Calculations on the band of the O-H stretch of OH bonded to Hf and Si (one mode per cell) at the reacting site before the step O-H* + O-Hf(OMe)3* → (O)2Hf(OMe)2* + MeOH (earlier: Hf(OMe)4 monomer binds at O-H and loses OMe as MeOH) on amorphous SiO2 with 4.1 OH per nm² (1.5 nm² cell) with DFT-PBEsol (remark: not checked against measurements; one small patch, and a learned potential made the glass) yield an out-of-plane IR intensity per cell of 8.0 km/mol.